Simulation summary

•Si≡Si_2O centre near the interface of Si(001)/SiO2/Al:HfO2, 0.6 Å below the upper SiO2/Si(001) interface (interface 1), in the Si / r2SCAN (remark: one site in one model; one charge is only metastable; the same calculation in HSE06 failed its lab check) / 0/-1 trap level above the silicon valence band edge 0.96 eV
Hf-substituted In2O3 (Ia-3, 3.12% of In atoms replaced, dopant density 9.5×10²⁰ cm⁻³), periodic neutral impurity centers of point group 2, first coordination shell of 6 O, pristine r2SCAN lattice vectors, non-SOC calculation / TASK on r²SCAN geometries (remark: not checked against measurements; another form is close in energy, and other methods may prefer it) / ΔE_V on doping (host-core aligned) -0.052 eV / VBM spectral weight 94 % / projection of the VBM state onto Hf 0.1 % / E_C(doped) − E_C(undoped) with the host cores aligned -0.003 eV / band-unfolding weight of the CBM state 99 % / Hf-projected weight of the conduction-band edge 0.7 %
the gas-phase dissociation dmamp → (CH3)2NCH2C(CH3)2 + O, parent molecule: 1-dimethylamino-2-methyl-2-propoxyl radical / r²SCAN-D4//ωB97X-D3(BJ) (remark: not checked against measurements) / bond strength (BDE, 0 K) 4.08 eV
C (space group Fd-3m), In on C's site, charge +1, 2 unpaired electrons / HSE06 (partly with r²SCAN force constants) + T-matrix (remark: not checked against measurements; leaves out scattering by the defect's spin or reorientation; rough, as its spin state depends on the k-points) / phonon-scattering resonance frequency f_res 5.3 THz
step in which adsorbed MoO2I2 and adsorbed B react to give adsorbed MoO2I and adsorbed BI on Mo(110) / harmonic transition-state theory on r²SCAN+rVV10//rev-vdW-DF2 (remark: the same calculation in rev-vdW-DF2 missed its lab check on barriers) / log10 of the forward rate constant in site⁻¹ s⁻¹ at 200 °C and unit coverages 0.7 / log10 of the forward rate constant in site⁻¹ s⁻¹ at 300 °C and unit coverages 2.8 / log10 of the forward rate constant in site⁻¹ s⁻¹ at 400 °C and unit coverages 4.3
pair of neutral Ba and Ir atoms in vacuum, lowest state found, head-on (180° c.m. scattering), c.m. energies / scalar-relativistic MP2 (remark: not checked against measurements) / r_min at 300 eV 1.022 Å
amorphous SiO2 surface with an OH density of 4.1 nm⁻², reaction O-H* + AlMe3 → O-AlMe2* + CH4 (AlMe3 = trimethylaluminium) at a full inhibitor layer of bis(dimethylamino)dimethylsilane (bound by SiMe2(NMe2)2 + H* → SiC4H12N* + C2H7N; 2.1 per nm²), in-plane cell area 1.45 nm², pressure of the gas 10 Pa / transition-state theory on rev-vdW-DF2//r²SCAN+rVV10 (remark: not checked against measurements; one patch of a glass that a learned potential made; the slab has a lower form; with estimated vibrations) / activation energy of the reaction from the adsorbed state, from the local Arrhenius slope at 250 °C 1.31 eV / log10 of the rate constant from the adsorbed state in s⁻¹ at 250 °C 0.5 / log10(k_rev/s⁻¹) at 250 °C -4.4 / log10 of the reaction probability per impingement at T = 250 °C -7.9
OH/H-terminated Si(100)-(2×1) (one of each per dimer, all OH on the same side of the dimer row), O atom (in a molecule with no bond to the surface; bonded to H and C; donating an H bond to O) of intact adsorbed acetic acid, areal coverage of 0.85 per square nanometer / r²SCAN+rVV10 (remark: at best metastable, as a reacted form is lower) / oxygen–hydrogen bond length 1.00 Å / oxygen–carbon bond length 1.32 Å / length of the hydrogen bond donated to oxygen, measured between H and the acceptor 1.65 Å / height z (z = 0 at the top heavy atom of the adsorbate-free surface) 1.6 Å
hydrogenated amorphous silicon-carbon alloy (a-SiC:H) with 42 at.% H (model composition Si40C44H60), one HCl molecule, bottleneck of one cell, d(center–nearest atom) = 1.48 Å in the unperturbed host, guest–host d_min = 0.96 Å for H···H / r²SCAN+rVV10 (remark: not checked against measurements; the glass is a bond-switching model; for the intact gas, which may also react with the glass; the gas reacts beyond the saddle) / bottleneck energy of the easiest permeation path through the glass, relative to the permeant in vacuum 2.41 eV / E_TS − E_min for diffusion (TS: highest point of the easiest path through the glass, min: lowest-energy site) 2.17 eV / zero-point energy correction to the permeation barrier 0.04 eV
cubic Laves phase Al2Y, single-crystalline, specularity parameter p = 0, average over crystal orientations / RPBE + a Boltzmann size-effect model (remark: not checked against measurements; its bulk resistivity comes from a calculation that missed its lab check) / film resistivity ρ at t = 5 nm, T = 295 K 49.7 μΩ-cm / film resistivity ρ at t = 10 nm, T = 295 K 40.5 μΩ-cm / film resistivity ρ at t = 20 nm, T = 295 K 35.7 μΩ-cm / film resistivity ρ at t = 50 nm, T = 295 K 33.0 μΩ-cm
bare (110) face of tungsten, reaction HfCl4 → HfCl3* + Cl* at a full inhibitor layer of benzenethiol (bound by PhSH → C6H5* + S* + ½ H2; 2.0 per nm²), less one molecule per cell,, cell footprint 1.48 nm² / rev-vdW-DF2//r²SCAN+rVV10 (remark: not checked against measurements) / energy of the transition state with respect to the separated reactants -2.17 eV / transition-state energy relative to the adsorbed state 0.20 eV / transition-state energy difference between the inhibited and uninhibited surfaces (inhibited − uninhibited, each at its best site) 0.45 eV / ΔE, separated reactants → adsorbed products -2.68 eV
Ge substitutional at the Ga site of freestanding single-layer GaTe / HSE06 (remark: such sites, shapes and spins missed their lab check) / total magnetic moment (spin only) in charge state +1 0.0 μ_B / d_min(Ge–Ga) in charge state +1 2.51 Å / Bader charge of Ge for the defect in charge state +1 0.29 e / total magnetic moment (spin only) in charge state 0 1 μ_B / d_min(Ge–Ga) in charge state 0 2.58 Å / Bader charge of Ge for the defect in charge state 0 0.29 e